Simulation summary

HSE06 on r2SCAN geometries predicts that an O atom (bonded to 2 Ga and 1 Zn; 2.83 Å from the defect) at an O vacancy holding two H (charge 0; as two H on metals; the missing O was bonded to 1 In, 1 Ga and 1 Zn; nearest metals Ga at 1.9 Å, Zn at 2.3 Å, In at 2.5 Å, Ga at 2.8 Å and Ga at 3.1 Å) in a-InGaZnO4 (remark: such values missed their lab check; a learned potential made the glass; includes a lasting rearrangement of the glass) has a C_Q(¹⁷O) of 6.21 MHz.